| Compound | Space group | Functional | Result | observed |
|---|---|---|---|---|
| Cu11Au7Si2 | Cm | r²SCAN | density 12.92 g/cm³; states at Fermi level 0.292 per eV per atom | - |
| CuNbO4 | P2/c | r²SCAN | density 5.80 g/cm³; energy above competing phases 73 meV/atom; cohesive energy 5.49 eV/atom | - |
| Ba3 Ge1 Te5 | I4/mcm | r2SCAN+rVV10 | density 5.62 g/cm³; energy above competing phases 74 meV/atom; cohesive energy 3.97 eV/atom | - |
| In8 Ni1 Se6 | Pnnm | r2SCAN+rVV10 | density 6.15 g/cm³; energy above competing phases 82 meV/atom; cohesive energy 3.30 eV/atom; states at Fermi level 0.22 per eV per atom | - |
| La1 Pb6 Y1 | Fm-3m | r²SCAN | density 10.33 g/cm³; energy above competing phases 10 meV/atom; cohesive energy 3.58 eV/atom; states at Fermi level 0.64 per eV per atom | - |
| N3 V32 | P2/m | r²SCAN | density 6.30 g/cm³; energy above competing phases 6 meV/atom; cohesive energy 4.97 eV/atom; states at Fermi level 1.09 per eV per atom | V16N1.5 (alloy, tetragonal, P42/mnm): density 6 g/cm³ (X-ray density, X-ray diffraction) |
| Zr4RhIn | P4/mmm | r²SCAN | density 7.77 g/cm³; energy above competing phases 51 meV/atom; cohesive energy 5.53 eV/atom; states at Fermi level 0.78 per eV per atom | - |
| La3MgRu9Rh6InAs48 | R-3 | r²SCAN | density 7.47 g/cm³; energy above competing phases 38 meV/atom; cohesive energy 4.11 eV/atom; states at Fermi level 0.02 per eV per atom | - |
| BeReON2H | Pm | r2SCAN+rVV10 | density 8.11 g/cm³; energy above competing phases 21 meV/atom; cohesive energy 5.62 eV/atom | - |
| Bi4Nb10TcTeO36 | P1 | r²SCAN | density 6.36 g/cm³; energy above competing phases 20 meV/atom; cohesive energy 5.93 eV/atom | - |
| PaHfMoRe3 | P63mc | r²SCAN | density 16.15 g/cm³; energy above competing phases 130 meV/atom; cohesive energy 6.97 eV/atom; states at Fermi level 1.14 per eV per atom | - |
| N14 Zr13 | C2/m | r²SCAN | density 6.44 g/cm³; cohesive energy 7.06 eV/atom; states at Fermi level 0.281 per eV per atom | - |
| Be8 Bi1 Pb1 Si8 Zr9 | P2/m | r²SCAN | density 5.87 g/cm³; energy above competing phases 26 meV/atom; cohesive energy 5.30 eV/atom; states at Fermi level 0.21 per eV per atom | - |
| O6 Sn1 Ta2 | P31m | r²SCAN | density 7.43 g/cm³; energy above competing phases 95 meV/atom; cohesive energy 6.67 eV/atom | - |
| Hf32 N32 O15 | P1 | r²SCAN | density 10.49 g/cm³; energy above competing phases 35 meV/atom; cohesive energy 7.46 eV/atom | - |
| Ge4SeS3 | P-1 | r2SCAN+rVV10 | density 4.44 g/cm³; energy above competing phases 27 meV/atom; cohesive energy 3.78 eV/atom | - |
| La4GaIr3O12 | P-1 | r²SCAN | density 9.23 g/cm³; cohesive energy 6.10 eV/atom | - |
| Ir4 Si1 | Cmmm | r²SCAN | density 18.12 g/cm³; cohesive energy 6.76 eV/atom; states at Fermi level 0.891 per eV per atom | - |
| La1 Os1 Ru1 Si2 | P4/nmm | r²SCAN | density 9.14 g/cm³; energy above competing phases 152 meV/atom; cohesive energy 6.24 eV/atom; states at Fermi level 0.58 per eV per atom | - |
| BaMgSn | P4/nmm | r²SCAN | density 4.67 g/cm³; energy above competing phases -89 meV/atom; cohesive energy 3.03 eV/atom; states at Fermi level 0.09 per eV per atom | - |
| LiAlSi2As4 | Pmn21 | r²SCAN | density 3.73 g/cm³; energy above competing phases 40 meV/atom; cohesive energy 3.59 eV/atom | - |
| Ga3PSe2 | R3m | vdW-DF-cx | density 4.75 g/cm³; energy above competing phases 19 meV/atom | - |
| BiBeO(PO4) | P31 | r²SCAN | density 5.87 g/cm³; energy above competing phases 40 meV/atom; cohesive energy 5.21 eV/atom | - |
| Li1 Mo6 Na3 Se8 | P-1 | r²SCAN | density 5.87 g/cm³; energy above competing phases -7 meV/atom; cohesive energy 4.14 eV/atom | - |
| B10 C10 Li14 Pt5 | R-3m | r2SCAN+D4 | density 6.08 g/cm³; energy above competing phases 39 meV/atom; states at Fermi level 0.14 per eV per atom | - |
| Cu1 Ge1 O5 Si1 | P2<sub>1</sub>/m | r2SCAN+U+rVV10 | density 4.30 g/cm³; energy above competing phases 75 meV/atom | - |
| F36 Mg1 Pt6 Sr4 Zn1 | P-1 | r2SCAN0 | density 5.52 g/cm³; energy above competing phases 34 meV/atom | - |
| As8 Bi22 Mo1 Te24 Y1 | Cm | r2SCAN+rVV10 | density 7.55 g/cm³; energy above competing phases 108 meV/atom; cohesive energy 2.87 eV/atom | - |
| La3 N1 Te1 | Pnma | r2SCAN+rVV10 | density 6.98 g/cm³; energy above competing phases 88 meV/atom; cohesive energy 5.31 eV/atom; states at Fermi level 0.84 per eV per atom | - |
| S4 Ta3 | P3m1 | r2SCAN+rVV10 | density 9.41 g/cm³; energy above competing phases 104 meV/atom; cohesive energy 6.41 eV/atom; states at Fermi level 0.35 per eV per atom | - |
| B1 C1 N1 | Pm | r2SCAN+rVV10 | density 2.33 g/cm³; energy above competing phases 109 meV/atom; cohesive energy 7.10 eV/atom | B1 C1 N1 (hexagonal): density 2.257 g/cm³ (powder, X-ray density, sample 1 of 3, X-ray diffraction) |
| NbMn2Co4Bi4 | P4/mmm | r²SCAN | density 9.49 g/cm³; energy above competing phases 251 meV/atom; cohesive energy 3.59 eV/atom; states at Fermi level 0.26 per eV per atom | - |